Calculated properties

Task: estimate the r2SCAN on r2SCAN+rVV10 geometries result for reacted Si(nPr)Cl3 (split into C3H7Cl2Si (on Ru) and Cl (on Ru)) on bare Ru(0001) (coverage 0.99 per nm²) (remark: other products may be lower).
Answer: work function with the adsorbate 4.45 eV